First-principles data

formula	functional	remark	result
reaction MoH2(EtCp)2* → MoH2(cyclo[C(CH2CH2)CHCHCHCH])(EtCp)* + H* on Mo(110)	harmonic transition-state theory on optB88-vdW//rev-vdW-DF2	the same calculation in rev-vdW-DF2 missed its lab check on barriers; it probably has a faster way to split	log10 of the forward rate coefficient in s⁻¹ at 200 °C 5.5; log10 of the forward rate coefficient in s⁻¹ at 300 °C 6.6; log10 of the forward rate coefficient in s⁻¹ at 400 °C 7.5; log₁₀(k_−1/s⁻¹), reverse step, per site with θ = 1 for each reacting adsorbate, T = 300 °C 2.4; base-10 logarithm of the reactive sticking coefficient at 300 °C 0.0
dissociation of adsorbed CH₂NH₂ into adsorbed CHNH₂ and H on Ru(10-11)	harmonic transition-state theory on optB88-vdW//rev-vdW-DF2	the same calculation in rev-vdW-DF2 missed its lab check on barriers	log10 of the forward rate coefficient in s⁻¹ at 200 °C 10.0; log10 of the forward rate coefficient in s⁻¹ at 300 °C 10.5; log10 of the forward rate coefficient in s⁻¹ at 400 °C 10.9; log₁₀(k_−1/s⁻¹), reverse step, per site with θ = 1 for each reacting adsorbate, T = 300 °C 7.1
the reaction IrCl(CO)3* + Si* → Ir(CO)3* + SiCl* on Ir(111)	harmonic transition-state theory on rev-vdW-DF2	this method missed its lab check on barriers	base-10 logarithm of the per-site forward rate constant in s⁻¹ at 200 °C and unit coverages 9.2; base-10 logarithm of the per-site forward rate constant in s⁻¹ at 300 °C and unit coverages 9.8; base-10 logarithm of the per-site forward rate constant in s⁻¹ at 400 °C and unit coverages 10.3; log₁₀(k_−1/s⁻¹), reverse step, per site with θ = 1 for each reacting adsorbate, T = 300 °C 3.1
the reaction C2H2* → 2 CH* on Rh(111)	harmonic transition-state theory on RPBE//rev-vdW-DF2	-	log10 of the forward rate coefficient in s⁻¹ at 200 °C 5.5; log10 of the forward rate coefficient in s⁻¹ at 300 °C 6.8; log10 of the forward rate coefficient in s⁻¹ at 400 °C 7.7; log₁₀(k_−1/s⁻¹), reverse step, per site with θ = 1 for each reacting adsorbate, T = 300 °C 2.9; base-10 logarithm of the reactive sticking coefficient at 300 °C 0.0